{"formula": "tetragonal Rb2VBr2Cl4", "sg": "I4/mmm, No. 139", "xc": "r²SCAN+U+rVV10 shifted to the HSE06 gap", "n_∞": 1.97, "high-frequency relative permittivity": 3.89, "refractive index n (λ = 589 nm)": 2.18, "Δn(λ → ∞)": 0.055, "Δn(589 nm)": 0.114, "photon energy at which the direct absorption coefficient reaches 1 μm⁻¹ [eV]": 2.34}
{"formula": "Sr2Pd4InBi3", "sg": "P-4m2", "xc": "r²SCAN+rVV10", "ρλ along the worst axis [×10⁻¹⁶ Ω m²]": 30.3}
{"formula": "tetragonal Sc2Ir5AlSi2 (scandium iridium aluminum silicide)", "sg": "P4/mbm, No. 127", "xc": "r2SCAN meta-GGA", "spectral reflectance R(λ) at 450 nm [%]": 42, "spectral reflectance R(λ) at 550 nm [%]": 52, "spectral reflectance R(λ) at 633 nm [%]": 57, "spectral reflectance R(λ) at 650 nm [%]": 58}
{"formula": "Cu3GaV4O14", "sg": "P1", "xc": "r²SCAN+U", "bulk elastic modulus [GPa]": 64}
{"formula": "BaCaPdO3", "sg": "C2/m", "xc": "r2SCAN meta-GGA", "elastic tensor component C46 [GPa]": 12.5}
{"formula": "monoclinic intermetallic Ti4Pd2Zn5", "sg": "P2/m, No. 10", "xc": "r2SCAN meta-GGA", "remark": "metallic, and in good metals electrons carry most of the heat", "K/μ": 3.15, "longitudinal sound velocity [km/s]": 4.88, "S-wave velocity V_S [km/s]": 2.31, "v_m [km/s]": 2.60, "Debye temperature (Θ_D) [K]": 310, "κ_ph,min [W m-1 K-1]": 0.85}
{"formula": "orthorhombic K3AgTe4 (potassium silver telluride)", "sg": "Immm, No. 71", "xc": "r²SCAN+rVV10", "DOS at E_F [per eV per atom]": 0.30}
{"formula": "V3InSb5", "sg": "P6/mmm", "xc": "r²SCAN+rVV10", "ρλ along the worst axis [×10⁻¹⁶ Ω m²]": 45.5, "transport spin polarization [%]": -5}